formula  symmetry  case  functional  remark  result
WTa3N2  Imm2  -  DFT-PBEsol  doubtful: it includes the strain energy of another functional's geometry  formation energy -0.83 eV/atom
CsY₂CAs  P4mm, tetragonal  -  DFT-PBEsol  -  volume 33.6 Å³/atom
ZrTiH4  C2/m  -2% biaxial strain in the (001) plane  DFT-PBEsol  -  volume 7.9 Å³/atom
Li₄Co₃OF₈  Cm, monoclinic  biaxially strained by +2% in the (100) plane  DFT (r2SCAN)  -  volume 9.6 Å³/atom
La₃YO₆  Pm, monoclinic  -  DFT-PBEsol  -  volume 15.3 Å³/atom
TaNb₃Se₈  P2/m, monoclinic  biaxially strained by +0.5% in the (100) plane  DFT (r2SCAN)  -  volume 22.6 Å³/atom
Ge₅Si₃  P3m1, trigonal  +1.5% biaxial strain in (0001), no Poisson relaxation  PET-MAD-S 1.6 (machine-learned potential)  without LO-TO splitting  highest zone-center phonon frequency 393 cm-1
CoAuGe₂  Pmn2₁, orthorhombic  -3% axial strain in the [100] direction  DFT-PBE  -  longest distance from Au to its first shell of neighbours 3.177 Å; mean transverse strain 1.313 %